[PBEsol] antipolar orthorhombic (Pbca) ZrO2 with Gd on 6.25% of the cation sites and compensating vacancies on 1.56% of the O sites, clamped to the polar phase's (001) plane at -2% biaxial strain, in its own lowest orientation, one quasi-random Zr30Gd2O63 cell (remark: not checked against measurements; 4f levels left out): theoretical energy gap (counting any defect levels) = 3.45 eV
[PBEsol on HSE06 geometries] quartz (silica) (P3_221), substitutional copper on the silicon site, charge -2, spin 1/2, about C2 symmetry, nucleus: Si with 4 O at 1.59 to 1.62 Å, 5.94 Å from the atom with the most spin, mean of 2 alike (remark: the isotropic part lacks core polarization): isotropic ²⁹Si hyperfine parameter A_iso = -1.22 MHz, b(²⁹Si) (A∥ = a + 2b) = -0.15 MHz
[ωB97M-V/SMD//B3LYP-D4] the aqueous cleavage of the Si-O bond of Si(OH)2F-OSiH3 (a cluster model of SiO2) by F⁻ with NH4⁺, 3 further explicit waters, etchant at 1 mol/L, its parts already together, associative path (remark: this method missed its lab check; the change with temperature is unreliable): activation free energy at 80 °C (largest rise from the reactants or any earlier minimum) = 74.5 kJ mol⁻¹, log10 of the pseudo-first-order Eyring rate constant per bond in s⁻¹ at 80 °C and 1 mol/L preassociated etchant = 1.9
[HSE06] Hf5Sn4 (P63/mcm), r2SCAN structure: areal ballistic conductance for transport normal to the (0001) plane = 0.427 ×10¹⁵ S/m², areal ballistic conductance for transport normal to the (10-10) plane = 0.266 ×10¹⁵ S/m², areal ballistic conductance for transport normal to the (11-20) plane = 0.270 ×10¹⁵ S/m², areal ballistic conductance for transport normal to the (10-11) plane = 0.384 ×10¹⁵ S/m²
[PBE0-D3(BJ)//ωB97X-D3(BJ)] the gas-phase dissociative electron attachment e⁻ + MnH2 → MnH + H⁻ (remark: not checked against measurements; a ground state's spin is unsure): thermodynamic threshold (T = 0 K) = 2.29 eV
[r²SCAN+rVV10] InP(110) slab, initially bare, with F surface coverage of 16.3 atoms per square nanometre, reaction F(g) → F(surface), cell area 1.47 nm² (remark: this method missed its lab check on metals; a rebuilt layer, which a real surface needn't reach): average ΔE of reaction over the coverage range from zero to the present coverage = -4.36 eV
[ωB97X-D3(BJ)] gaseous ScH, name: scandium monohydride (remark: a ground state's spin is unsure): ZPE = 0.094 eV, vibrational wavenumber in the harmonic approximation = 1522 cm^-1
[HSE06 on r²SCAN geometries] amorphous indium gallium oxide with an atomic In:Ga ratio of 3:1, In atom (neighbours O at 2.12, 2.14, 2.15, 2.19 and 2.56 Å; H at 1.82 Å; nearest metal In at 3.13 Å; 1.82 Å from the defect) at interstitial H (charge -1; as H on metal; nearest metals In at 1.8 Å, In at 1.9 Å, Ga at 3.1 Å, In at 3.2 Å and In at 3.4 Å) (remark: such values missed their lab check, which had only other elements; a learned potential made the glass; usually not the lowest form at this charge; includes a lasting rearrangement of the glass): ¹¹⁵In C_Q = 234 MHz, asymmetry η_Q of the quadrupole coupling tensor = 0.24